DFT results

1. NiO$_3$Pd (R$\bar{3}$, rhombohedral), calculated at 300 K: r2SCAN+U single-grain lattice thermal conductivity κ$_l$ (a axis, 100 nm grain) 14 W/(m·K), phonon thermal conductivity in the b direction inside one 100 nm grain 14 W/(m·K), phonon thermal conductivity in the c direction inside one 100 nm grain 9.9 W/(m·K)
2. Ca$_2$LaNbO$_6$ (R3, rhombohedral), calculated at 600 K: r²SCAN wavenumber below which vibrational modes carry 50% of the heat current 48 1/cm, wavenumber below which vibrational modes carry 90% of the heat current 184 1/cm
3. Ba2Ag2F7 (C2/m): r²SCAN (remark: has imaginary modes) min. phonon freq. (imag. as negative) -39 1/cm, largest phonon frequency in the Brillouin zone 405 1/cm, zone-center wavenumber ν$_{LO}$ of the highest longitudinal mode 405 1/cm
4. Ag$_2$GeO$_6$Sc$_2$ (C2/m, monoclinic): r²SCAN (remark: without LO-TO splitting) highest-frequency Γ mode without LO–TO splitting 641 1/cm